Na$_{2}$FeAlMo$_{2}$O$_{10}$ (space group P3m1) was studied in r²SCAN+U, where its gain of a spin spiral over the lowest collinear order equals 16.2 meV per magnetic atom, its period of the spin spiral equals 10 Å, its angle from collinear of the spiral's nearest spins that turn equals 60 ° and its twist of the spin spiral equals 367 ° per nm.

Cu3Co9O16 (space group Cm) was studied in r²SCAN+U, where its gain of a spin spiral over the lowest collinear order equals 1.3 meV per magnetic atom, its twist of the spin spiral equals 265 ° per nm and its period of the spin spiral equals 14 Å.

Within r²SCAN+rVV10, HgReCl$_{6}$ (space group R$\bar{3}$) is found to have a gain of a spin spiral over the lowest collinear order of 0.0 meV per magnetic atom, a share of a twist's cost that competing couplings take away of 85 %, an angle from collinear of the spiral's nearest spins that turn of 0.00 ° and a twist of the spin spiral of 0 ° per nm.

Within r²SCAN+U, FeHfF$_{6}$ (space group Immm) is found to have a gain of a spin spiral over the lowest collinear order of 0.0 meV per magnetic atom, an angle from collinear of the spiral's nearest spins that turn of 0.00 ° and a twist of the spin spiral of 0 ° per nm.